Simulation summary

trigonal Sc3Cu4Sn2 (P31m) / HSE06 / density of states N(E) averaged over approximately EF ± 0.4 eV: 0.442 states/eV per atom
tetragonal CoAgCu6 (P4/mmm), Co_Ag^{0} defect, supercell of 32 atoms / PBEsol / density of states N(E) averaged over approximately EF ± 0.4 eV: 0.830 states/eV per atom / degree of spin polarisation around EF: -60.74 % / total spin moment per cell: 5.959 μ_B / largest local spin magnetic moment μ_spin: 1.345 μ_B
tetragonal BaAuIn2Ge (I4mm), Mg_In defect, 1 out of 10 / r2SCAN / density of states N(E) averaged over approximately EF ± 0.4 eV: 0.329 states/eV per atom
Sr2MgRh4As3 (C222), Ru substituting for Rh (site 2 of 3), 1 in 12 / r2SCAN / density of states N(E) averaged over approximately EF ± 0.4 eV: 0.508 states/eV per atom